First-principles data

Calculations on the reaction C2* → 2 C* on Si-terminated hexagonal MoSi2(10-11) with harmonic transition-state theory on RPBE//rev-vdW-DF2 (remark: the surface itself rearranges; a lower path, on which other bonds change too, may exist) yield a log10 of the forward rate constant in s⁻¹ (200 °C) of -7.9, a log10 of the forward rate constant in s⁻¹ (300 °C) of -4.2, a log10 of the forward rate constant in s⁻¹ (400 °C) of -1.5 and a log10 of the backward rate constant in s⁻¹ (300 °C, per site at unit coverages) of -9.7. With harmonic transition-state theory on r2SCAN+rVV10//rev-vdW-DF2, we obtain for H$_2$O(a) → OH(a) + H(a) on IrAl(110)-Al/Ir (remark: the same calculation in rev-vdW-DF2 missed its lab check on barriers) a log10 of the forward rate constant in s⁻¹ (200 °C) of 8.1, a log10 of the forward rate constant in s⁻¹ (300 °C) of 8.8, a log10 of the forward rate constant in s⁻¹ (400 °C) of 9.3, a log10 of the backward rate constant in s⁻¹ (300 °C, per site at unit coverages) of 1.8 and a log10 of the reaction probability per collision from the gas (300 °C) of -1.0. Calculations on the reaction cyclo[C(CHC)CCHCHCCH(O)]* → CCHCHCC(CHC)CHO* on Ru(10-15) with harmonic transition-state theory on rev-vdW-DF2 (remark: this method missed its lab check on barriers) yield a log10 of the forward rate constant in s⁻¹ (200 °C) of 2.6, a log10 of the forward rate constant in s⁻¹ (300 °C) of 4.5, a log10 of the forward rate constant in s⁻¹ (400 °C) of 5.9 and a log10 of the backward rate constant in s⁻¹ (300 °C) of -2.9. With harmonic transition-state theory on RPBE//rev-vdW-DF2, we obtain for the elementary step Al(C$_2$H$_5$)$_3$* + ScCl$_3$* → Al(C$_2$H$_5$)$_3$Cl* + ScCl$_2$* on Al/Sc-terminated Al$_3$Sc(111) (remark: the saddle is only one stage's, and another may be higher; DFT didn't follow the whole path) a log10 of the forward rate constant in s⁻¹ (200 °C, per site at unit coverages) of -1.9, a log10 of the forward rate constant in s⁻¹ (300 °C, per site at unit coverages) of 0.4, a log10 of the forward rate constant in s⁻¹ (400 °C, per site at unit coverages) of 2.1 and a log10 of the backward rate constant in s⁻¹ (300 °C, per site at unit coverages) of 7.6. Calculations on the reaction HCHO* → HCO* + H* on Co(0001) with harmonic transition-state theory on RPBE//rev-vdW-DF2 yield a log10 of the forward rate constant in s⁻¹ (200 °C) of 11.6, a log10 of the forward rate constant in s⁻¹ (300 °C) of 11.9, a log10 of the forward rate constant in s⁻¹ (400 °C) of 12.1, a log10 of the backward rate constant in s⁻¹ (300 °C, per site at unit coverages) of 9.0 and a log10 of the reaction probability per collision from the gas (300 °C) of -3.4. With harmonic transition-state theory on optB88-vdW//rev-vdW-DF2, we obtain for the reaction AlHF2* → AlHF* + F* on Al/Ni-terminated NiAl(110) (remark: the same calculation in rev-vdW-DF2 missed its lab check on barriers) a log10 of the forward rate constant in s⁻¹ (200 °C) of 4.0, a log10 of the forward rate constant in s⁻¹ (300 °C) of 5.7, a log10 of the forward rate constant in s⁻¹ (400 °C) of 6.9, a log10 of the backward rate constant in s⁻¹ (300 °C, per site at unit coverages) of 12.1 and a log10 of the reaction probability per collision from the gas (300 °C) of 0.0. With harmonic transition-state theory on rev-vdW-DF2, we obtain for the decomposition of surface-bound CHCHCHC to surface-bound CHCHC and CH on aluminum-terminated RuAl(100) (remark: this method missed its lab check on barriers) a log10 of the forward rate constant in s⁻¹ (200 °C) of -0.3, a log10 of the forward rate constant in s⁻¹ (300 °C) of 2.0, a log10 of the forward rate constant in s⁻¹ (400 °C) of 3.6 and a log10 of the backward rate constant in s⁻¹ (300 °C, per site at unit coverages) of 6.1. Calculations on the reaction Mo((CH3)3CN)2(N(CH3)2)2* → Mo((CH3)3CN)2(N(CH3)2)* + N(CH3)2* on Mo(110) precovered with 9.1 O per nm² (slab cell with a surface area of 1.75 nm²) with harmonic transition-state theory on rev-vdW-DF2 (remark: this method missed its lab check on clean surfaces' barriers; the layer rearranges into a higher form than its reference, and a lower one may exist; the saddle has no imaginary mode on a rigid slab; may be too fast, as any rise to the separated fragments isn't counted) yield a log10 of the forward rate constant in s⁻¹ (200 °C) of 10.8, a log10 of the forward rate constant in s⁻¹ (300 °C) of 11.3 and a log10 of the forward rate constant in s⁻¹ (400 °C) of 11.7. Calculations on AlI$_2$_ads → AlI_ads + I_ads on aluminum-terminated theta-phase CuAl$_2$(001) with harmonic transition-state theory on rev-vdW-DF2 (remark: this method missed its lab check on barriers) yield a log10 of the forward rate constant in s⁻¹ (200 °C) of 9.8, a log10 of the forward rate constant in s⁻¹ (300 °C) of 10.3, a log10 of the forward rate constant in s⁻¹ (400 °C) of 10.6 and a log10 of the backward rate constant in s⁻¹ (300 °C, per site at unit coverages) of 11.4. Calculations on the surface reaction SiCH3* + H* → CH4* + Si* on the Si-terminated TaSi2(10-12) surface with harmonic transition-state theory on RPBE//rev-vdW-DF2 yield a log10 of the forward rate constant in s⁻¹ (200 °C, per site at unit coverages) of -8.8, a log10 of the forward rate constant in s⁻¹ (300 °C, per site at unit coverages) of -4.9, a log10 of the forward rate constant in s⁻¹ (400 °C, per site at unit coverages) of -2.1 and a log10 of the backward rate constant in s⁻¹ (300 °C, per site at unit coverages) of -5.0. Calculations on the splitting of adsorbed SiH$_3$N(C(CH$_3$)(NCH$_3$))(CH$_3$) into surface-bound SiH$_3$ and N,N'-dimethylacetamidinate fragments on the (111) face of copper (Me-amd: N,N'-dimethylacetamidinate) with harmonic transition-state theory on optB88-vdW//rev-vdW-DF2 (remark: the same calculation in rev-vdW-DF2 missed its lab check on barriers; it probably has a faster way to split) yield a log10 of the forward rate constant in s⁻¹ (200 °C) of 7.9, a log10 of the forward rate constant in s⁻¹ (300 °C) of 8.7, a log10 of the forward rate constant in s⁻¹ (400 °C) of 9.3, a log10 of the backward rate constant in s⁻¹ (300 °C, per site at unit coverages) of 5.4 and a log10 of the reaction probability per collision from the gas (300 °C) of -3.4. Calculations on the surface reaction Mo(NH$_2$)Br$_2$(ads) → Mo(HBr)(NH)Br(ads) on Mo/N-terminated β-Mo$_2$N(001) with harmonic transition-state theory on rev-vdW-DF2 (remark: this method missed its lab check on barriers; only an estimate, as no saddle converged) yield a log10 of the forward rate constant in s⁻¹ (200 °C) of -7.4, a log10 of the forward rate constant in s⁻¹ (300 °C) of -3.7 and a log10 of the forward rate constant in s⁻¹ (400 °C) of -1.1. With harmonic transition-state theory on rev-vdW-DF2, we obtain for CHC(a) → C2(a) + H(a) on the Ni(111) facet (remark: this method missed its lab check on barriers) a log10 of the forward rate constant in s⁻¹ (200 °C) of 1.0, a log10 of the forward rate constant in s⁻¹ (300 °C) of 3.1, a log10 of the forward rate constant in s⁻¹ (400 °C) of 4.7 and a log10 of the backward rate constant in s⁻¹ (300 °C, per site at unit coverages) of 6.9. Calculations on SiClI$_2$(a) → SiClI(a) + I(a) on NiSi(111)-Ni/Si with harmonic transition-state theory on optB88-vdW//rev-vdW-DF2 (remark: the same calculation in rev-vdW-DF2 missed its lab check on barriers) yield a log10 of the forward rate constant in s⁻¹ (200 °C) of 12.1, a log10 of the forward rate constant in s⁻¹ (300 °C) of 12.2 and a log10 of the forward rate constant in s⁻¹ (400 °C) of 12.3. Calculations on the process Hf(NH)I(a) → Hf(HI)N(a) at the Hf/N-terminated HfN(100) surface with harmonic transition-state theory on r2SCAN+rVV10//rev-vdW-DF2 (remark: the same calculation in rev-vdW-DF2 missed its lab check on barriers; the program warned about an electronic state) yield a log10 of the forward rate constant in s⁻¹ (200 °C) of -23.9, a log10 of the forward rate constant in s⁻¹ (300 °C) of -17.3, a log10 of the forward rate constant in s⁻¹ (400 °C) of -12.7 and a log10 of the backward rate constant in s⁻¹ (300 °C) of 10.4. With harmonic transition-state theory on rev-vdW-DF2, we obtain for the reaction Ni(tmeda)Cl2* + SiH3* → Ni(tmeda)Cl* + SiH3Cl* on Ni-terminated δ-Ni2Si(100) (axes b < a < c) (tmeda: tetramethylethylenediamine) (remark: this method missed its lab check on barriers) a log10 of the forward rate constant in s⁻¹ (200 °C, per site at unit coverages) of 0.3, a log10 of the forward rate constant in s⁻¹ (300 °C, per site at unit coverages) of 2.6, a log10 of the forward rate constant in s⁻¹ (400 °C, per site at unit coverages) of 4.3 and a log10 of the backward rate constant in s⁻¹ (300 °C, per site at unit coverages) of -5.4. With harmonic transition-state theory on RPBE//rev-vdW-DF2, we obtain for RhF$_2$(a) → RhF(a) + F(a) on RhAl(110)-Al/Rh (remark: further bonds break past the saddle) a log10 of the forward rate constant in s⁻¹ (200 °C) of 9.1, a log10 of the forward rate constant in s⁻¹ (300 °C) of 9.8, a log10 of the forward rate constant in s⁻¹ (400 °C) of 10.4 and a log10 of the backward rate constant in s⁻¹ (300 °C, per site at unit coverages) of 8.1. Calculations on Co(PF$_3$)$_4$* → Co(PF$_3$)$_3$* + PF$_3$* on Co/Si-terminated CoSi(100) with harmonic transition-state theory on rev-vdW-DF2 (remark: this method missed its lab check on barriers; the path may rise further; only an estimate, as no saddle converged) yield a log10 of the forward rate constant in s⁻¹ (200 °C) of 8.8, a log10 of the forward rate constant in s⁻¹ (300 °C) of 9.2, a log10 of the forward rate constant in s⁻¹ (400 °C) of 9.5 and a log10 of the backward rate constant in s⁻¹ (300 °C, per site at unit coverages) of -12.1. Calculations on surface decomposition of W(OH)* to WO* + H* on the Si termination of tetragonal-phase WSi$_2$(112) with harmonic transition-state theory on r2SCAN+rVV10//rev-vdW-DF2 (remark: the same calculation in rev-vdW-DF2 missed its lab check on barriers; the barrier may be too low, as DFT didn't follow the whole path) yield a log10 of the forward rate constant in s⁻¹ (200 °C) of -0.7, a log10 of the forward rate constant in s⁻¹ (300 °C) of 1.5, a log10 of the forward rate constant in s⁻¹ (400 °C) of 3.1 and a log10 of the backward rate constant in s⁻¹ (300 °C, per site at unit coverages) of -2.2. Calculations on cyclo[CCH(O)CH$_2$CH$_2$CCHCH$_2$CH$_2$](ads) + O(ads) → cyclo[CCH(O)CH$_2$CH$_2$CCHCH$_2$CH](ads) + OH(ads) on Rh(211) with harmonic transition-state theory on rev-vdW-DF2 (remark: this method missed its lab check on barriers) yield a log10 of the forward rate constant in s⁻¹ (200 °C, per site at unit coverages) of -2.7, a log10 of the forward rate constant in s⁻¹ (300 °C, per site at unit coverages) of 0.1, a log10 of the forward rate constant in s⁻¹ (400 °C, per site at unit coverages) of 2.1 and a log10 of the backward rate constant in s⁻¹ (300 °C, per site at unit coverages) of -5.9. With harmonic transition-state theory on optB88-vdW//rev-vdW-DF2, we obtain for the reaction Al(CH3)2Cl2* → Al(CH3)Cl2* + CH3* on Al-terminated Al3Ti(110) (remark: the same calculation in rev-vdW-DF2 missed its lab check on barriers) a log10 of the forward rate constant in s⁻¹ (200 °C) of 2.1, a log10 of the forward rate constant in s⁻¹ (300 °C) of 4.1, a log10 of the forward rate constant in s⁻¹ (400 °C) of 5.4 and a log10 of the backward rate constant in s⁻¹ (300 °C, per site at unit coverages) of 1.6. With harmonic transition-state theory on optB88-vdW//rev-vdW-DF2, we obtain for the process Ti(NH$_3$)Cl(a) → Ti(HCl)(NH$_2$)(a) at the N/Ti-terminated TiN(100) surface (remark: the same calculation in rev-vdW-DF2 missed its lab check on barriers) a log10 of the forward rate constant in s⁻¹ (200 °C) of -5.1, a log10 of the forward rate constant in s⁻¹ (300 °C) of -1.9, a log10 of the forward rate constant in s⁻¹ (400 °C) of 0.4 and a log10 of the backward rate constant in s⁻¹ (300 °C) of 10.1. With harmonic transition-state theory on r2SCAN+rVV10//rev-vdW-DF2, we obtain for the reaction Ti(CH3C(CH3)O)* → Ti* + CH3C(CH3)O* on Al-terminated γ-TiAl(110) (remark: the same calculation in rev-vdW-DF2 missed its lab check on barriers; the energy of spin polarization is rev-vdW-DF2's; the slab's lower magnetic state isn't used) a log10 of the forward rate constant in s⁻¹ (200 °C) of -7.1, a log10 of the forward rate constant in s⁻¹ (300 °C) of -3.6, a log10 of the forward rate constant in s⁻¹ (400 °C) of -1.1 and a log10 of the backward rate constant in s⁻¹ (300 °C, per site at unit coverages) of 4.4. With harmonic transition-state theory on rev-vdW-DF2, we obtain for the surface reaction CH$_3$CH$_2$OH(ads) + Cl(ads) → CH$_3$CH$_2$O(ads) + HCl(ads) on Ir(111) (remark: this method missed its lab check on barriers) a log10 of the forward rate constant in s⁻¹ (200 °C, per site at unit coverages) of 1.0, a log10 of the forward rate constant in s⁻¹ (300 °C, per site at unit coverages) of 3.3, a log10 of the forward rate constant in s⁻¹ (400 °C, per site at unit coverages) of 4.9 and a log10 of the backward rate constant in s⁻¹ (300 °C, per site at unit coverages) of 12.2.